First-principles data

formula & symmetry & method & remark & result \\
\hline
GaIn$_4$Sb$_3$Te$_3$ & Pmm2 & optB88-vdW & doubtful: it includes the strain energy of another functional's geometry & mixing enthalpy with respect to Pmm2 Ga$_5$Sb$_3$Te$_3$ and Pmm2 In$_5$Sb$_3$Te$_3$ -4.562 meV atom⁻¹ \\
SnCu$_2$SSe$_2$ & Cmc2$_1$ & MACE-MPA-0 (machine-learned potential) & - & atomic volume 22.8 Å³ per atom \\